Calculations on an O atom (bonded to 2 In and 1 Ga; 3.82 Å from the defect) at interstitial H (charge -1; as a hydroxyl; nearest metals In at 2.6 Å, In at 2.7 Å, Ga at 2.9 Å, Ga at 3.0 Å and Ga at 3.2 Å) in a-InGaO (In:Ga = 1:2) with r2SCAN meta-GGA (remark: not checked against measurements; a learned potential made the glass; metals trap two of the electrons, and in HSE06 such forms are almost never as stable as charge +1; includes a lasting rearrangement of the glass; without the cell's charged background, about 0.2 eV higher per unit of positive charge; with the core hole its sign may differ) yield an initial-state O 1s core-level binding energy shift relative to the O average in the defect-free film of -0.04 eV and an initial-state O 1s core-level binding energy shift relative to the same atom in the defect-free structure of -0.11 eV.
Calculations on an O atom (bonded to 1 In, 1 Ga and 1 Zn; to 2 In, 1 Ga and 1 Zn without the defect; 2.74 Å from the defect) at an O vacancy holding one H (charge +1; as H on metal; the missing O was bonded to 1 In, 2 Ga and 1 Zn; nearest metals Ga at 2.0 Å, Ga at 2.0 Å, Zn at 2.1 Å, In at 2.4 Å and Zn at 3.7 Å) in InGaZnO4 (amorphous, low density, 5.24 g/cm³) with r2SCAN meta-GGA (remark: not checked against measurements; a learned potential made the glass; the structure isn't a minimum in HSE06; without the cell's charged background, about 0.2 eV higher per unit of positive charge; with the core hole its sign may differ) yield an initial-state O 1s core-level binding energy shift relative to the O average in the defect-free film of 0.12 eV and an initial-state O 1s core-level binding energy shift relative to the same atom in the defect-free structure of 0.15 eV.
With r2SCAN meta-GGA, we obtain for an O atom (bonded to 1 In, 1 Ga and 1 Zn; 2.77 Å from the defect) at an O vacancy holding one H (charge +1; as H on metal; the missing O was bonded to 1 In and 2 Ga; nearest metals In at 1.9 Å, Ga at 2.4 Å, Ga at 2.7 Å, Zn at 3.2 Å and Zn at 3.3 Å) in amorphous In-Ga-Zn oxide (In:Ga:Zn = 2:1:1) (remark: not checked against measurements; a learned potential made the glass; without the cell's charged background, about 0.2 eV higher per unit of positive charge; with the core hole its sign may differ) an initial-state O 1s core-level binding energy shift relative to the O average in the defect-free film of -0.10 eV and an initial-state O 1s core-level binding energy shift relative to the same atom in the defect-free structure of 0.23 eV.
Calculations on an O atom (bonded to 1 Ga and 3 Zn; 3.29 Å from the defect) at an O vacancy (charge 0; the missing O was bonded to 1 In, 1 Ga and 1 Zn; nearest metals Ga at 1.4 Å, In at 1.8 Å, Zn at 2.5 Å, In at 3.5 Å and In at 3.5 Å) in amorphous InGaZnO_x (In/Ga/Zn molar ratio 1/1/4) with r2SCAN meta-GGA (remark: not checked against measurements; a learned potential made the glass; with the core hole its sign may differ) yield an initial-state O 1s core-level binding energy shift relative to the O average in the defect-free film of 0.89 eV and an initial-state O 1s core-level binding energy shift relative to the same atom in the defect-free structure of 0.05 eV.